Ge2Te3 in P-31m, (0001) surface | r2SCAN+rVV10 | surface energy per unit area: 0.18 J/m^2
K2LiInF6 (1 1 0) in Fm-3m | DFT-r2SCAN | surface energy per unit area: 0.44 J/m^2